Q: What does r2SCAN meta-GGA give for YCu3P2 [C2/m]?
A: The ΔE_f is -0.6 eV atom⁻¹.

Q: What does r2SCAN meta-GGA give for Mn2CaP2 [P-3m1, #164]?
A: The distance between the nearest manganese and phosphorus atoms is 2.45 Å and the distance between the nearest calcium and phosphorus atoms is 2.96 Å.

Q: What does r2SCAN meta-GGA give for Al2CuS4 [Fd-3m, #227]?
A: The average volume of copper atoms by Bader partitioning is 13.4 Å3, the average volume of aluminum atoms by Bader partitioning is 4.5 Å3 and the average volume of sulfur atoms by Bader partitioning is 24.7 Å3.

Task: estimate the r2SCAN+U result for Ti2LiO4 [P2/m, #10].
Answer: lightness (L*) 36, CIE a* -2, yellowness (b*) -9 and chroma C* 9

Q: What does r2SCAN meta-GGA give for InRuNiSc [Pmmm, #47] (remark: metallic, and in good metals electrons carry most of the heat)?
A: The K/G is 2.07, the P-wave velocity V_P is 5.41 km/s, the transverse acoustic velocity is 2.93 km/s, the average acoustic velocity is 3.27 km/s, the Debye characteristic temperature is 389 K and the theoretical minimum κ_L is 1.0 W/mK.

Q: What does r2SCAN meta-GGA give for Al3Zr3Sc2 [Pm, #6]?
A: The bulk modulus B is 89 GPa.

Q: What does r2SCAN meta-GGA give for Nb3AgO8 [P2_1/c, #14]?
A: The m_e* (DOS) is 11 m_e, the effective conduction band density of states (300 K) is 8.7e+20 cm⁻³, the ΔE to next CB is 0.00 eV, the hole effective mass is 6.8 m_e, the hole density-of-states effective mass is 7.9 m_e and the N_V (300 K) is 5.6e+20 cm⁻³.

Task: estimate the r2SCAN meta-GGA result for Sr2LiGe3 [Pnnm, #58].
Answer: ΔE_f -0.6 eV atom⁻¹